Calculated properties

HSE06 ΔSCF on r2SCAN+rVV10 geometries gives a Si atom (in H4NSi; bonded to 2 H and N, and to O of the surface) of the adsorbed product of the step O-SiH2(NEt2)* + NH3 → O-SiH2(NH2)* + HNEt2 (earlier: SiH2(NEt2)2 binds at O-H and loses NEt2 as HNEt2) on α-cristobalite SiO2(101) with 4.9 single silanols per nm² (coverage 0.61 per nm²) (remark: not checked against measurements; the product may have lower forms) a core-level Si 2p3/2 binding-energy shift (relative to Si bonded to 2 H and 2 N in gaseous SiH2(NEt2)2) of 1.55 eV. HSE06 ΔSCF on r2SCAN+rVV10 geometries predicts that a Si atom (in Cl5Si2; bonded to 3 Cl and Si) of the adsorbed product of the step O-H* + Si2Cl6 → O-Si(SiCl3)Cl2* + HCl (SiCl3 = trichlorosilyl) on hydroxylated α-Al2O3(0001), with 15.3 bridging OH per nm² (coverage 0.73 per nm²) (remark: not checked against measurements; the product may have lower forms) has a ΔBE(Si 2p3/2) vs. Si bonded to 3 Cl and Si in Si2Cl6(g) of -3.26 eV. HSE06 ΔSCF on r2SCAN+rVV10 geometries predicts that a Si atom (in C3H9Si; bonded to 3 C, and to Si of the surface) of the adsorbed product of the step Si-H* + SiMe3(NMe2) → Si-SiMe3* + HNMe2 on fully H-covered Si(111) (one terminal H per top Si) (surface coverage 0.87 nm⁻²) (remark: not checked against measurements; the product may have lower forms) has a ΔBE(Si 2p3/2) vs. Si bonded to N and 3 C in Me3SiNMe2(g) of -1.30 eV.